Simulation summary

| Crystal | System | Theory | Remark | Result |
|---|---|---|---|---|
| Ru (0001), bare | reaction SiH3(NiPr2) → SiH2(NiPr2)* + H* (SiH3(NiPr2) = (diisopropylamino)silane), 1.01 nm² cell, gas at 10 Pa | transition-state theory on r²SCAN+rVV10 | this method missed its lab check on sticking probabilities; a lower, reacted state exists; an upper limit; no saddle was found; other bonds change too | log10 of the net turnover frequency in s⁻¹ at 150 °C, neglecting competing reactions 4.3; log10 of the net turnover frequency in s⁻¹ at 250 °C, neglecting competing reactions 4.3; log10 of the net turnover frequency in s⁻¹ at 350 °C, neglecting competing reactions 4.3; log10 of the net turnover frequency in s⁻¹ at 450 °C, neglecting competing reactions 4.2 |
| amorphous mixed oxide of indium, gallium and zinc in the atomic proportions 3:1:2 | O atom (neighbours Zn at 1.91 Å (which has 4 O), Zn at 1.96 Å (4 O), In at 2.21 Å (6 O), In at 2.37 Å (6 O)), defect-free, quenched sample 2, 1 eV broadening, energy scale calibrated to ZnO's measured peak | LAK with a full core hole on r²SCAN geometries | such values missed their lab check; a learned potential made the glass | oxygen K-edge XAS onset (0.25 Mb cross-section threshold) 531.87 eV; E_centroid (O K-edge XAS, 528–548 eV) 538.22 eV; X-ray absorption peak energy Ep (O K edge, 1st of 3 peaks) 533.7 eV; hν at the 2nd of 3 O K-edge absorption maxima 537.1 eV; O K-edge XANES peak position (peak 3 of 3) 544.9 eV |
| H⁻ + SbH(SiH3) dissociation channel of isolated SbH2(SiH3)⁻ | - | ωB97M-V//ωB97X-D3(BJ) | not checked against measurements; the ion is at best metastable | dissociation energy (T = 0 K) 1.86 eV |
| one Co atom on free-standing monolayer 1T-PtS2 with one S vacancy in the upper face | at the transition state for passing through | r²SCAN+rVV10 | - | h above the central plane of the sheet 0.42 Å; Bader effective charge of Co, positive for electron loss 0.73 e; local magnetic moment on the Co atom from Hirshfeld partitioning 2.24 μB; total spin moment of the cell 3 μB; distance of closest approach between Co and Pt atoms 2.28 Å; distance of closest approach between Co and S atoms 2.33 Å |
| gas-phase reaction Cu(hfac)2(NH2Me) → Cu(hfac)2 + MeNH2 | hfac: hexafluoroacetylacetonato | a collision-limit estimate on ωB97M(2)//PBE0-D3(BJ) | not checked against measurements | log10 of an upper bound on the high-pressure rate constant in s⁻¹ at 200 °C 9.2; log10 of an upper bound on the high-pressure rate constant in s⁻¹ at 300 °C 10.7; log10 of an upper bound on the high-pressure rate constant in s⁻¹ at 400 °C 11.7 |
| Cl-covered Si(001)-2×1 | reaction SiH4(g) + Cl* → SiH3* + HCl(g) (exchange with a surface group; the two bonds swap partners) at a surface Ge atom next to Si, 2.36 nm² cell | HSE06-D3(BJ)//r²SCAN+rVV10 | not checked against measurements; a higher saddle may lie on the way; includes a rearrangement after desorption; other bonds change too; the saddle covers only a later part of the step | overall energy barrier including desorption (largest rise from any state to a later one) 1.57 eV |
| hydroxylated (-111) surface of monoclinic ZrO2, with 4.5 bridging OH groups per nm² | tricarbonyl(trimethylenemethane)ruthenium adsorbed on a full inhibitor layer of acetylacetone (enol) (bound by Hacac + OH* → C5H7O2* + H2O; 3.0 per nm²), less one molecule per cell,, 1.33 nm² cell | ωB97M-V//r²SCAN+rVV10 | not checked against measurements; the reference layer relaxed to a lower form | molecular ΔE_ads (negative for binding) -0.68 eV |
| the reaction Ni(CH3CH(CH2)NC(CH3)NCH(CH3)CH3)* → Ni* + CH3CH(CH2)NC(CH3)NCH(CH3)CH3* on Al/Ni-terminated NiAl(110) | - | harmonic transition-state theory on RPBE//rev-vdW-DF2 | the saddle has no imaginary mode on a rigid slab | log10 of the forward rate constant in s⁻¹ at 200 °C 4.8; log10 of the forward rate constant in s⁻¹ at 300 °C 6.1; log10 of the forward rate constant in s⁻¹ at 400 °C 7.1; log10 kb (s⁻¹ per site, unit coverages) at 300 °C 8.9 |